Simulation summary

r²SCAN gives Pd4MgBa2Ge3 (space group P-4m2) a reflectance (450 nm) of 36 %, a reflectance (550 nm) of 54 %, a reflectance (633 nm) of 58 % and a reflectance (650 nm) of 59 %.
r²SCAN gives Sn2NiBa (space group R-3m) a reflectance (450 nm) of 42 %, a reflectance (550 nm) of 36 %, a reflectance (633 nm) of 35 % and a reflectance (650 nm) of 36 %.
r²SCAN predicts that Th2CmO6 (space group P-3m1) has a reflectance (450 nm) of 15 %, a reflectance (550 nm) of 15 %, a reflectance (633 nm) of 14 % and a reflectance (650 nm) of 15 %.
r²SCAN gives InZnZr6 (space group Pm-3) a reflectance (450 nm) of 63 %, a reflectance (550 nm) of 62 %, a reflectance (633 nm) of 66 % and a reflectance (650 nm) of 64 %.
r²SCAN gives Ga2Cu3La3 (space group Cmcm) a reflectance (450 nm) of 55 %, a reflectance (550 nm) of 57 %, a reflectance (633 nm) of 58 % and a reflectance (650 nm) of 58 %.
r²SCAN gives Zn3Cu4Ir (space group Immm) a reflectance (450 nm) of 57 %, a reflectance (550 nm) of 61 %, a reflectance (633 nm) of 61 % and a reflectance (650 nm) of 61 %.
r²SCAN predicts that ordered SnAs0.5P0.5 (space group Amm2) has a reflectance (450 nm) of 65 %, a reflectance (550 nm) of 57 %, a reflectance (633 nm) of 53 % and a reflectance (650 nm) of 52 %.
r²SCAN predicts that CuZn3 (space group Cmcm) has a reflectance (450 nm) of 69 %, a reflectance (550 nm) of 60 %, a reflectance (633 nm) of 44 % and a reflectance (650 nm) of 42 %.